When interstitial N in diamond cubic Si (Fd-3m) (charge 0, Cs symmetry, local vibrational mode: the highest of 4) is calculated with PBEsol at r²SCAN's lattice, the ω_harm (64-site cell, 1 k-point) is 881 cm-1. We ran scalar-relativistic LDA on the aluminum–titanium neutral-atom pair in isolation (head-on approach along the lowest potential curve found, at the stated c.m. energy) (remark: not checked against measurements) and found that its r_min(E = 1000 eV) is 0.4271 Å and its r_min(E = 3000 eV) is 0.2733 Å. We ran optB88-vdW//r²SCAN+rVV10 on the reaction [C5HF6O2]* + RuO4 → [C5HF6O2]O2RuO2* at a full inhibitor layer of hexafluoroacetylacetone (enol) (bound by Hhfac + NH2* → C5HO2F6* + NH3; 1.7 per nm²) on a-Si₃N₄ with 4.3 NH₂/nm² and 4.3 NH/nm² (1.16 nm² supercell) (remark: not checked against measurements; its edge-sharing tetrahedra may be unusually reactive; one patch of a glass that a learned potential made; the slab has a lower form) and found that its transition-state energy referenced to the reactants at infinite separation is -0.03 eV and its reaction barrier from the adsorbed state is 0.54 eV. When a self-standing CeO₂(111) film of 6 cationic layers derived from the bulk Fm-3m fluorite structure (no adsorbates) is calculated with r²SCAN+rVV10 (remark: not checked against measurements), the average bond length of 3-fold coordinated surface O is 2.34 Å, the average Bader charge of surface O_3c is -1.19 e, the average bond length of 4-fold coordinated surface O is 2.34 Å and the average Bader charge of surface O_4c is -1.18 e. We ran transition-state theory on optB88-vdW//r²SCAN+rVV10 on MoCl5 adsorbed on a full inhibitor layer of bis(dimethylamino)dimethylsilane (bound by SiMe2(NMe2)2 + H* → SiC4H12N* + C2H7N; 1.4 per nm²), less one molecule per cell, on Cu₂O(100) with 5.6 bridging OH/nm² (model of native copper oxide) (1.43 nm² supercell) (remark: not checked against measurements; with estimated vibrations) and found that its Arrhenius activation energy Ea,des for desorption of the intact molecule, T = 400 °C is 2.47 eV, its log10 k_des (k_des in s⁻¹) for desorption of the intact molecule at 250 °C is -6.9, its log10 k_des (k_des in s⁻¹) for desorption of the intact molecule at 400 °C is -1.6 and its log10 k_des (k_des in s⁻¹) for desorption of the intact molecule at 550 °C is 1.8. When a free-standing (001) film of 4 cation layers cut from β (C2/m) Ga2O3 (indexed on a 12.2 × 3.0 × 5.8 Å cell, bare) is calculated with r²SCAN on r²SCAN+rVV10 geometries (remark: not checked against measurements; it may have no barrier to the lower form; only metastable), the surface energy per unit area (mean of both faces) is 1.83 J/m^2, the energy relative to the bulk β (C2/m) phase is 532.9 meV per cation and the abs(E_vac(top face) − E_vac(bottom face)) is 1.43 eV. We ran harmonic transition-state theory on RPBE//rev-vdW-DF2 on the reaction Ru(chd)(CO)3* → Ru(CO)3* + chd* on Ru(0001) precovered with 1.3 chd per nm² (1.59 nm² cell, chd: 1,3-cyclohexadiene) (remark: the search may have missed a lower arrangement of the layer; may be too fast, as any rise to the separated fragments isn't counted) and found that its log10 of the forward rate constant in s⁻¹ at 200 °C is -1.0, its log10 of the forward rate constant in s⁻¹ at 300 °C is 1.7, its log10 of the forward rate constant in s⁻¹ at 400 °C is 3.7 and its log₁₀ of the reaction probability per gas-surface collision at 300 °C, without blocking by the layer is -11.8. We ran r²SCAN+rVV10 on the reaction Al(CH3)3(g) → Al(CH3)2* + CH3* (dissociative adsorption; Al(CH3)2 goes to the N atom and CH3 to the Al atom) at two bonded surface atoms (bare Al and bare N) on clean AlN(101̄0) surface (1.23 nm² surface cell) and found that its d(Al–N) at the TS (bond formed) is 1.83 Å, its d(C–Al) at the TS (bond formed) is 2.00 Å, its TS bond length of the Al–C bond that is cleaved is 2.80 Å and its lower bound on the imaginary vibrational wavenumber of the transition state is 80 cm-1. We ran PBEsol (partly with r²SCAN force constants) + T-matrix and Boltzmann transport on Sb at the In position in InP (+2 charge state, 1 × 10²⁰ defects per cm³, at 300 K within the relaxation time approximation, excluding scattering by free carriers) (remark: the same calculation in r2SCAN missed its lab check on dopants that give free carriers; the defect's scattering is probably a little low) and found that its frequency below which phonons carry 50% of the heat is 1.3 THz and its cutoff phonon mean free path for 50% accumulation of κ_lat is 580 nm. We ran harmonic transition-state theory on RPBE//rev-vdW-DF2 on the surface reaction Mo(NH₂)(HF)F₃(ads) → Mo(NH₂)F₃(ads) + HF(ads) on Mo/N-terminated β-Mo₂N(001) and found that its log10 of the forward rate constant in s⁻¹ at 200 °C is 12.7, its log10 of the forward rate constant in s⁻¹ at 300 °C is 12.7 and its log10 of the forward rate constant in s⁻¹ at 400 °C is 12.7. When [RuF(OH)(H₂O)₄]+ in water (octahedrally coordinated, doublet spin state) is calculated with B3LYP-D4/C-PCM with no outer waters, the bond distance d(O–H) for the H with the most positive atomic charge is 0.973 Å, the ZPE is 309.1 kJ/mol and the coordination number of Ru is 6. We ran scalar-relativistic CCSD(T) on the sodium–cobalt neutral-atom pair in isolation (head-on approach along the lowest potential curve found, at the stated c.m. energy) (remark: not checked against measurements) and found that its r_min(E = 1 eV) is 1.827 Å, its r_min(E = 3 eV) is 1.622 Å, its r_min(E = 10 eV) is 1.349 Å, its r_min(E = 30 eV) is 1.101 Å, its r_min(E = 100 eV) is 0.850 Å and its r_min(E = 300 eV) is 0.618 Å. We ran PBE0-D3(BJ)/SMD//B3LYP-D4 on the Si–O bond-breaking reaction with two HF in aqueous etching of SiO₂, modeled by the Si(OH)₂F-OSi(OH)₃ cluster (associative route in 1 M pre-associated etchant with 3 extra explicit solvent waters) (remark: this method missed its lab check; in ωB97M-V/SMD it lies below a neighboring minimum, so is no barrier from that side) and found that its ΔG‡ for Si-O bond cleavage via TS3 measured from the separated reactants at 25 °C is 41.3 kJ/mol. When an In atom (bonded to 6 O; 3.43 Å from the defect) at interstitial H (charge -1; as a hydroxyl; nearest metals In at 2.7 Å, In at 2.7 Å, In at 2.9 Å, In at 3.1 Å and Zn at 3.1 Å) in non-crystalline In-Zn oxide of metal composition In:Zn = 1:1 is calculated with HSE06 on r²SCAN geometries (remark: such values missed their lab check, which had only other elements; a learned potential made the glass; it may ionize in a larger cell; metals trap two of the electrons, and in HSE06 such forms are almost never as stable as charge +1; includes a lasting rearrangement of the glass), the ¹¹⁵In quadrupolar coupling constant C_Q is 157 MHz. We ran DFT-r2SCAN on an In atom (bonded to 6 O; 3.87 Å from the defect) at an O vacancy holding one H (charge +1; as H on metal; the missing O was bonded to 1 In and 3 Ga; nearest metals Ga at 2.0 Å, In at 2.3 Å, Ga at 2.4 Å, Ga at 2.9 Å and In at 3.6 Å) in amorphous In-Ga oxide (In:Ga = 1:5) (remark: such values missed their lab check, which had only other elements; a learned potential made the glass) and found that its ¹¹⁵In quadrupolar coupling constant C_Q is -181 MHz and its quadrupolar asymmetry is 0.45. We ran DFT-r2SCAN on a Ge dangling bond (backed by three Ge) with added H near the interface of HfO2 on Ge(001) (0.4 Å into the Ge from interface 1, the upper (001) face of Ge against HfO2) (remark: one site in one model; shallow levels aren't counted; a lower structure may be missing) and found that its equilibrium charge state for any Fermi level position in the Ge gap is 0.00 e. We ran ωB97X-D3(BJ) on the gas-phase ligand exchange Ni(CH2CHCH2)Cp + Al(CH3)3 → Ni(CH3)Cp + Al(CH2CHCH2)(CH3)2 and found that its reaction entropy change ΔS at 298 K and a pressure of 1 bar is 40.1 J/(mol K) and its zero-point vibrational energy contribution to the heat of reaction is -2.3 kJ/mol. We ran r²SCAN+rVV10 on a freestanding (110)-oriented film of GeO₂ in the α-PbO₂ structure (Pbcn, 4 cation layers thick) (indexing cell: 4.3 × 5.3 × 4.8 Å, adsorbates: none) (remark: not checked against measurements) and found that its layer-averaged cation Bader charge (cation layer 1 from the surface, mean of top and bottom) is 2.52 e and its layer-averaged cation Bader charge (cation layer 2 from the surface, mean of top and bottom) is 2.59 e. We ran DFT-r2SCAN on W at the Ba position in tetragonal perovskite BaTiO₃ (remark: the perfect host is probably unstable at 0 K) and found that its Bader charge on W for defect charge state q = +4 is 3.06 e, its Bader charge on W for defect charge state q = +3 is 2.67 e and its Bader charge on W for defect charge state q = +2 is 2.32 e. When Na at the Al position in zincblende AlP (-2 charge state, 1 × 10²⁰ defects per cm³, excluding phonon scattering by free carriers) is calculated with r²SCAN + T-matrix and Boltzmann transport (remark: this method missed its lab check on dopants that give free carriers; the defect's scattering is probably a little low), the mode-averaged phonon-defect scattering rate at ν = 1 THz is 0.29 ns⁻¹, the mode-averaged phonon-defect scattering rate at ν = 1.5 THz is 1.8 ns⁻¹, the mode-averaged phonon-defect scattering rate at ν = 2 THz is 13 ns⁻¹, the mode-averaged phonon-defect scattering rate at ν = 3 THz is 120 ns⁻¹, the mode-averaged phonon-defect scattering rate at ν = 4 THz is 120 ns⁻¹ and the mode-averaged phonon-defect scattering rate at ν = 6 THz is 92 ns⁻¹. When an O atom (in C5H7O2; bonded to C, and to 2 Zr of the surface) of reacted acetylacetone (enol) (split into C5H7O2 (on Zr) and H (on O)) on hydroxylated monoclinic ZrO₂(1̄11) surface (4.5 bridging OH/nm²) (θ = 0.75 nm⁻²) is calculated with r²SCAN ΔSCF on r²SCAN+rVV10 geometries (remark: its lab check passed, but had no case like this; other products may be lower), the O 1s binding energy (referenced to the vacuum level of the adsorbate-free surface, calibrated to one measured line) is 536.46 eV, the ΔEB(O 1s) relative to the substrate line is 1.80 eV, the initial-state contribution to the O 1s core-level shift relative to the substrate peak is 1.17 eV and the final-state component of the O 1s CLS (referenced to the substrate line) is 0.63 eV. When an O monovacancy next to Li at the Zn position in InGaZnO₄ (P2/m, no. 10) (Ga and Zn ordered in rows, charge 0, spin 1/2, on the O site with 3 In and 1 Zn at a mean 2.12 Å, about Cs symmetry, nucleus: Ga with 5 O at 1.86 to 2.14 Å, 3.61 Å from the atom with the most spin, mean of 2 alike) is calculated with DFT-HSE06 (remark: this charge is never the stable one; the isotropic part lacks core polarization), the ⁶⁹Ga principal hyperfine coupling constant (smallest in magnitude) is 58.6 MHz, the intermediate-magnitude principal value of the ⁶⁹Ga hyperfine tensor is 58.9 MHz and the ⁶⁹Ga principal hyperfine coupling constant (largest in magnitude) is 63.5 MHz. We ran DFT-r2SCAN on a regular Si-O bond near the interface of HfO2/SiO2 on Si(001) (1.7 Å into the amorphous SiO2 from interface 1, the upper (001) face of Si against SiO2, total charge 0, reaction: among the atoms of Si-O + H2, a step that breaks Hf-H and H-H and forms O-H and Si-H) (remark: one path at one site in one model; a more direct path may be much lower; not checked against measurements) and found that its apparent activation energy relative to the separated neutral site and gas-phase H₂ is 2.73 eV. We ran r²SCAN-D4//ωB97X-D3(BJ) on the gas-phase electron–Zn(SiCl₃)Cl collision process yielding the Zn(SiCl₃)⁺ fragment ion, a neutral Cl atom and 2 free electrons (remark: not checked against measurements) and found that its 0 K thermochemical threshold energy is 11.83 eV. We ran DFT-r2SCAN on an additional cobalt atom in the amorphous Si₃N₄ matrix (εF = Eg/2, referenced to the VBM) (remark: not checked against measurements; a learned potential made the glass; the guest binds to a flaw of the glass in some cells) and found that its charge state with the lowest formation energy is 0.00 e. We ran scalar-relativistic MP2 on the scandium–arsenic neutral-atom pair in isolation (lowest electronic state found, relative to the separated-atom limit) (remark: not checked against measurements) and found that its V(r = 1.2 Å) is 46.48 eV, its V(r = 1.4 Å) is 19.63 eV, its V(r = 1.5 Å) is 12.38 eV, its V(r = 1.6 Å) is 7.476 eV, its V(r = 1.8 Å) is 1.085 eV and its V(r = 2 Å) is -1.630 eV. We ran PBE0-D3(BJ) on gaseous Zr(NMe2)3(OCH2CF3) and found that its μ is 1.94 D, its ε_HOMO is -6.11 eV, its calculated HOMO–LUMO gap is 5.77 eV, its zero-point vibrational energy is 763.4 kJ/mol, its standard molar entropy S°_m(298 K) is 666 J/(mol K) and its strongest infrared absorption peak, harmonic wavenumber is 2969 cm-1. We ran r²SCAN+rVV10 on near-interface O vacancy in Si₄O₅N₂/Si(001) (4.7 Å into the amorphous Si4O5N2 from interface 1, total charge 0, reaction: among the atoms of Si-Si + H2O, a step that breaks O-H and forms Si-H) (remark: one path at one site in one model; a more direct path may be much lower; may include a change elsewhere in the stack; not checked against measurements) and found that its apparent activation energy relative to the separated neutral site and gas-phase H₂O is -0.07 eV. We ran r²SCAN+rVV10//rev-vdW-DF2 on the reaction Al(CH3CH(CH2)CH3)2(iPr-amd)* → Al(CH3CH(CH2)CH3)(iPr-amd)* + CH3CH(CH2)CH3* on Al/Co-terminated CoAl(110) (iPr-amd: N,N'-diisopropylacetamidinate) (remark: this method puts whole depositions too far uphill; the slab's lower magnetic state isn't used) and found that its reaction energy E_rxn, non-interacting separate adsorbates is -1.01 eV. We ran r²SCAN+rVV10 on pseudomorphic Ni on graphene and found that its pseudomorphic strain of the layer relative to its own face-centred cubic (111) plane (positive when stretched) is 0.2 %. When a Cl atom (in C2H6AlCl; bonded to Al, and to Ti of the surface) of reacted AlMe2Cl (inserted into a surface bond) on clean C54-TiSi₂(001) (θ = 0.64 nm⁻²) is calculated with r²SCAN+rVV10 (remark: the thin slab distorts; the surface is metastable, as it has a lower form; other products may be lower), the internuclear distance of the chlorine-aluminum bond is 2.43 Å, the chlorine–titanium bond distance to the surface is 2.47 Å and the vertical position with respect to the top non-H surface atom prior to adsorption is 2.3 Å. When the gas-phase dissociation GaMe3(AsH3)⁺ → GaMe2(AsH3) + CH3⁺ is calculated with ωB97M-V//ωB97X-D3(BJ) (remark: not checked against measurements), the E_diss at 0 K is 4.96 eV.